DFT results

Ru3Ta2La (P4/mmm), (110) face, 6.6 Å thick film by HSE06 => calculated bandgap energy 0.00 eV
Al5Se8, (001)-oriented film, approximately 10 Å thick, with Te on the outermost Se sites by HSE06 (remark: doubtful) => electronic density of states near the Fermi level (within about 0.2 eV) 0.173 states/eV per atom
VIn2MgO6 (R3), neutral Mg monovacancy (v(Mg)), 40-atom host supercell by N12 => electronic density of states near the Fermi level (within about 0.4 eV) 0.219 states/eV per atom, electron spin polarization in an energy window around EF 69.25 %, net μ_spin per cell 1.997 μ_B, largest local spin magnetic moment μ_spin 0.595 μ_B
Ni5Co (Cmmm) by PBEsol => E_form 0.00 eV/atom
In6P4SbAs (C222) by GFN1-xTB (tight binding) => bulk modulus B0 61 GPa
Sn2InPd2Au, (10-10)-oriented film, thickness: approx. 12 Å, indexing: ordered cell by r2SCAN => workfunction 4.37 eV
YLaMg (I4mm), (100) face, 3.7 Å thick film by r2SCAN => surface energy 0.97 J m-2
SnMnSr4O8 (P4/mmm), N dopant on an O site (NO) (next to 1 Sn), on 1 of 16 sublattice sites by PBEsol (remark: not the ground state; doubtful) => electron spin polarization in an energy window around EF 86.96 %
AlGaZn2Zr2 (P-6m2), (11-20) face, 8.5 Å thick film by PBEsol => workfunction 4.46 eV
A15 V3Pt (Pm-3n), Pb substituting for Pt, 1 in 8 by rev-vdW-DF2 (remark: doubtful: it includes the strain energy of another functional's geometry) => energy of substitution 3.33 eV
AgBa2O4 (I4/mmm), (001) face, 19.3 Å thick film by LDA => workfunction 3.40 eV
PdAg2 (Pnma) by PBEsol => mean atomic volume 16.1 Å³/atom